hydroxylated monoclinic HfO2(001), with 7.6 bridging OH per nm², then modified (OH replaced by Br: 3.8 per nm²), recoil ejection of Br from the surface, T = 0 K, cell area A = 1.06 nm², E_recoil = 6.37 eV, outward and ⊥ surface, Br bound to 2 substrate Hf atoms, height −0.87 Å relative to the topmost atom, single trajectory by r²SCAN molecular dynamics (remark: the fragment may still share charge with the slab where its flight was stopped) => peak retarding force on the recoiling bromine atom 2.29 eV/Å, height gained by the bromine atom at the force maximum 0.84 angstrom, trajectory angle to the surface normal upon detachment of the bromine 6 °, parallel kinetic energy E∥ of Br on clearing the surface 0.01 eV, slab kinetic energy as the Br atom clears the surface 0.14 eV, max atomic displacement (slab atoms, at the time of Br escape) 0.82 angstrom